First-principles data

Crystal  Space group  System  Theory  Result  experimental value
Sb2AsBi9  P1, no. 1  -  r2SCAN+rVV10  lowest optical phonon frequency at Γ (imaginary shown as negative) 29.91 cm^-1  -
ordered MgS0.2Se0.2Te0.6  R3m, no. 160  -  PBEsol  lowest optical phonon frequency at Γ (imaginary shown as negative) 25.71 cm^-1; average high-frequency dielectric constant 5.279; directionally averaged long-wavelength refractive index 2.298; birefringence Δn (n_e − n_o) -0.008  -
SrAg2Se2  R-3m, no. 166  -  SevenNet-0 (machine-learned potential)  lowest optical phonon frequency at Γ (imaginary shown as negative) 48.45 cm^-1  -
LaNiP  I41md  -  PBEsol  lowest optical phonon frequency at Γ (imaginary shown as negative) 95.60 cm^-1  -
TaS2 (tantalum disulphide)  R-3m, no. 166  -1.6% uniaxial strain along [1-100]  LDA  lowest optical phonon frequency at Γ (imaginary shown as negative) 224.2 cm^-1  -
In2AlAsSb2  I-4m2, no. 119  +4.5% biaxial strain in the (001) plane  r2SCAN  lowest optical phonon frequency at Γ (imaginary shown as negative) 51.69 cm^-1; κ_l,avg (300 K) 13.43 W/(m·K); phonon thermal conductivity κ_ph in the plane normal to c at 300 K 15.47 W/(m·K); isotropic average of the lattice thermal conductivity tensor at 300 K in the absence of isotopic disorder 13.50 W/(m·K)  -
Cs2TeCl4I2  I4/mmm  at 3 GPa  r2SCAN  lowest optical phonon frequency at Γ (imaginary shown as negative) 29.35 cm^-1; average high-frequency dielectric constant 4.761; directionally averaged long-wavelength refractive index 2.182  -
ordered Mg0.8Zn0.2O  R3m, no. 160  -  SevenNet-l3i5 (machine-learned potential)  lowest optical phonon frequency at Γ (imaginary shown as negative) 72.47 cm^-1  -
Ba3In2As4  C2/m  -  PBEsol  lowest optical phonon frequency at Γ (imaginary shown as negative) 45.95 cm^-1  -
Cs2HfF6  Fm-3m  -  PET-MAD-S 1.6 (machine-learned potential)  lowest optical phonon frequency at Γ (imaginary shown as negative) 28.37 cm^-1  -
SrTe (strontium monotelluride)  P6_3/mmc, no. 194  at 1.5 GPa  PBEsol  lowest optical phonon frequency at Γ (imaginary shown as negative) 85.20 cm^-1; average high-frequency dielectric constant 6.262; directionally averaged long-wavelength refractive index 2.502; birefringence Δn (n_e − n_o) 0.001  SrTe (Fm-3m) at ambient pressure: refractive index 2.408 (at 589 nm)
MgPtAgIn  F-43m, no. 216  on the lattice of MgPtCuIn  r2SCAN  lowest optical phonon frequency at Γ (imaginary shown as negative) 106.7 cm^-1; electron MFP at 300 K 20.11 nm  -
TaTi2W3  P4/mmm  -  PBEsol  lowest optical phonon frequency at Γ (imaginary shown as negative) 61.12 cm^-1  -
ordered LiTaSe0.5S1.5  P3m1, no. 156  -0.75% uniaxial strain along [1-100]  r2SCAN  lowest optical phonon frequency at Γ (imaginary shown as negative) 44.28 cm^-1; average high-frequency dielectric constant 11.13; directionally averaged long-wavelength refractive index 3.336  -
YIrP2  I-4m2  on the lattice of YNiP2  PET-OMat-S (machine-learned potential)  lowest optical phonon frequency at Γ (imaginary shown as negative) 88.58 cm^-1  -
MgZnSSe  R3m  at 1.5 GPa  r2SCAN  lowest optical phonon frequency at Γ (imaginary shown as negative) 40.50 cm^-1; average high-frequency dielectric constant 4.919; directionally averaged long-wavelength refractive index 2.218; birefringence Δn (n_e − n_o) -0.041  -
zinc-blende Si0.5Ge0.5  F-43m, no. 216  +1.2% biaxial strain in the (110) plane  Tersoff (force field)  lowest optical phonon frequency at Γ (imaginary shown as negative) 432.6 cm^-1  -
CaC4Se4  I4_1/amd, no. 141  -  SevenNet-0+D3(BJ) (machine-learned potential)  lowest optical phonon frequency at Γ (imaginary shown as negative) -53.30 cm^-1  -
ScSb3Se4Te2  Pm, no. 6  -  r2SCAN+D3(BJ)  lowest optical phonon frequency at Γ (imaginary shown as negative) 48.21 cm^-1  -
TaV2MoO6  R3, no. 146  at 5 GPa  SevenNet-l3i5 (machine-learned potential)  lowest optical phonon frequency at Γ (imaginary shown as negative) 133.7 cm^-1  -
ordered In0.2Ga0.4Al0.4P  I-4m2, no. 119  -  PET-MAD-S 1.6 (machine-learned potential)  lowest optical phonon frequency at Γ (imaginary shown as negative) 67.25 cm^-1  -
HfZr2N  Immm, no. 71  -  HSE06  lowest optical phonon frequency at Γ (imaginary shown as negative) 121.2 cm^-1  -
ordered W0.75Mo0.25S0.75Se1.25  P3m1, no. 156  at 3 GPa  PET-MAD-S 1.6+D3(BJ) (machine-learned potential)  lowest optical phonon frequency at Γ (imaginary shown as negative) 11.80 cm^-1  -
C5N4  R3c, no. 161  at 0.5 GPa  rVV10  lowest optical phonon frequency at Γ (imaginary shown as negative) 60.13 cm^-1  -